First-principles data

ZrScAl6 in Fm-3m by DFT-PBEsol -> volume per atom 17 Å3/atom
CrB-type LaGa in Cmcm, (100) surface, 4.5 Å film by MS-PBEl -> electronic density of states near the Fermi level (within about 0.2 eV) 1.143 states/eV per atom
CuSbTe in P213, Br_Te, site fraction 1/8 by PBEsol+D3 -> electronic density of states near the Fermi level (within about 0.4 eV) 0.526 states/eV per atom
Nb2ZnAl3 in P63/mmc by hybrid DFT (HSE06) -> computed bandgap 0.0 eV